Simulation summary

Q: What does GFN1-xTB (tight binding) give for GaAl2As3 [Imm2]?
A: The lowest zone-center optical phonon frequency (negative if imaginary) is 61.33 cm⁻¹.

Q: What does PET-OMat-S+D3(BJ) (machine-learned potential) give for LaOCl [P4/nmm] (on the lattice of YOCl)?
A: The lowest zone-center optical phonon frequency (negative if imaginary) is 130.7 cm⁻¹.